* dried amorphous SiO₂ surface with strained, exposed Si and a free OH density of 1.4 nm⁻², O atom (bonded to P, and to Si of the surface) of intact adsorbed BuPO3H2, coverage 0.69 per nm²: HSE06 ΔSCF on r²SCAN+rVV10 geometries (remark: its lab check passed, but had no case like this; one small patch, and a learned potential made the glass; the surface is metastable, as it has a lower form; at best metastable, as a reacted form is lower) BE(O 1s) relative to E_vac of the surface prior to adsorption (single-line experimental calibration) 539.09 eV, binding energy offset of the oxygen 1s photoemission peak from the substrate's own peak 0.93 eV